First-principles data

When rock-salt MgSe (space group Fm-3m) (+2.4% uniaxial strain along [001], other dimensions held) is calculated with PBEsol, the calculated smallest direct gap is 2.292 eV. Measurements on unstrained MgSe (zincblende, F-43m) find a band gap of 4.0 eV.
We ran PBEsol on hexagonal KGaSi (space group P6₃/mmc, No. 194) (remark: without LO-TO splitting) and found that its highest zone-center phonon frequency is 376 cm⁻¹.
When RhP (space group Cmcm) is calculated with PBEsol, the resistivity at 300 K is 27.2 μΩ cm.
When trigonal Y₃SbTe₂ (space group P3̄m1, No. 164) (lattice fixed to that of In₃SbTe₂) is calculated with LDA, the density of states within about 0.2 eV of the Fermi level is 0.467 states/eV per atom.